{"compound": "InGaZnO₄ quenched into the amorphous state at 270 K ps⁻¹", "system": "O atom (bonded to 1 Ga and 3 Zn at 1.83 to 2.08 Å), sample 3, generated by quenching, no defect introduced", "method": "HSE06 on r2SCAN geometries", "remark": "such values missed their lab check; a learned potential made the glass", "quadrupole coupling C_Q of ¹⁷O [MHz]": -1.89}
{"compound": "amorphous In-Ga-Zn oxide (In:Ga:Zn = 2:1:1)", "system": "O atom (bonded to 3 Ga; 2.87 Å from the defect) at interstitial H (charge -1; as a hydroxyl; nearest metals Ga at 2.4 Å, Zn at 2.6 Å, Ga at 2.6 Å, Ga at 2.6 Å and In at 2.9 Å)", "method": "r2SCAN", "remark": "such values missed their lab check; a learned potential made the glass; the structure isn't a minimum in HSE06; metals trap two of the electrons, and in HSE06 such forms are almost never as stable as charge +1; includes a lasting rearrangement of the glass", "quadrupole coupling C_Q of ¹⁷O [MHz]": 4.79, "field-gradient asymmetry η": 0.53}
{"compound": "a-InZnO (In:Zn = 1:3)", "system": "O atom (bonded to 4 Zn; 2.69 Å from the defect) at interstitial H (charge -1; as H on metal; nearest metals Zn at 1.7 Å, Zn at 1.7 Å, Zn at 2.6 Å, In at 3.0 Å and Zn at 3.1 Å)", "method": "LAK on r2SCAN geometries", "remark": "such values missed their lab check; a learned potential made the glass; usually not the lowest form at this charge; includes a lasting rearrangement of the glass; the sign means little, as η is near 1", "quadrupole coupling C_Q of ¹⁷O [MHz]": -2.13}
{"compound": "amorphous indium gallium zinc oxide with an atomic ratio of In:Ga:Zn = 3:1:2", "system": "O atom (bonded to 3 In and 1 Zn; 3.12 Å from the defect) at interstitial H (charge -1; as a hydroxyl; nearest metals Zn at 2.3 Å, Ga at 2.4 Å, Zn at 2.7 Å, In at 2.8 Å and Ga at 2.8 Å)", "method": "r2SCAN", "remark": "such values missed their lab check; a learned potential made the glass; it may ionize in a larger cell; metals trap two of the electrons, and in HSE06 such forms are almost never as stable as charge +1; includes a lasting rearrangement of the glass", "quadrupole coupling C_Q of ¹⁷O [MHz]": 2.14, "field-gradient asymmetry η": 0.66}
{"compound": "a-Ga₂O₃", "system": "O atom (bonded to 3 Ga at 1.81 to 2.04 Å), sample 2, generated by quenching, no defect introduced", "method": "LAK on r2SCAN geometries", "remark": "such values missed their lab check; a learned potential made the glass", "quadrupole coupling C_Q of ¹⁷O [MHz]": 4.61}
{"compound": "amorphous In-Ga-Zn oxide (In:Ga:Zn = 10:1:1)", "system": "O atom (bonded to 3 In and 1 Zn; 3.26 Å from the defect) at interstitial H (charge -1; as a hydroxyl; nearest metals In at 2.6 Å, Ga at 2.7 Å, In at 2.7 Å, In at 3.1 Å and Zn at 3.2 Å)", "method": "HSE06 on r2SCAN geometries", "remark": "such values missed their lab check; a learned potential made the glass; metals trap two of the electrons, and in HSE06 such forms are almost never as stable as charge +1; includes a lasting rearrangement of the glass", "quadrupole coupling C_Q of ¹⁷O [MHz]": 2.03}
{"compound": "amorphous indium gallium zinc oxide with an atomic ratio of In:Ga:Zn = 5:1:3", "system": "O atom (bonded to 3 In at 2.05 to 2.19 Å), sample 3, generated by quenching, no defect introduced", "method": "LAK on r2SCAN geometries", "remark": "such values missed their lab check; a learned potential made the glass", "quadrupole coupling C_Q of ¹⁷O [MHz]": 5.64}
{"compound": "amorphous indium gallium zinc oxide with an atomic ratio of In:Ga:Zn = 2:1:2", "system": "O atom (bonded to 4 In at 2.12 to 2.17 Å), sample 3, generated by quenching, no defect introduced", "method": "LAK on r2SCAN geometries", "remark": "such values missed their lab check; a learned potential made the glass", "quadrupole coupling C_Q of ¹⁷O [MHz]": 1.05}